Simulation summary

## Th-Mn-Hg compound Th<sub>6</sub>MnHg<sub>2</sub> (space group P-62m, no. 189)
DFT-r2SCAN results
heat of formation: -0.1 eV/atom

## Ni5Al6 (space group Immm)
DFT-r2SCAN results
heat of formation: -0.6 eV/atom

## ordered Hg<sub>0.8</sub>Cd<sub>0.2</sub>Te (space group I-4m2, no. 119)
r²SCAN+rVV10 results
heat of formation: -0.2 eV/atom

## chromium cobalt boride Cr<sub>9</sub>CoB<sub>6</sub> (space group I4/m, no. 87)
DFT-r2SCAN results
heat of formation: -0.3 eV/atom

## AlCuOSe (space group P4/nmm, no. 129)
DFT-r2SCAN results
heat of formation: -1.4 eV/atom

## Co-Pt compound Co<sub>4</sub>Pt (space group I4/m, no. 87)
DFT-r2SCAN results
heat of formation: 0.0 eV/atom

## Os-Rh compound Os<sub>3</sub>Rh (space group P-6m2, no. 187)
DFT-r2SCAN results
heat of formation: 0.0 eV/atom

## barium palladium sulfide BaPd<sub>2</sub>S<sub>4</sub> (space group P2<sub>1</sub>/m, no. 11)
DFT-r2SCAN results
heat of formation: -0.8 eV/atom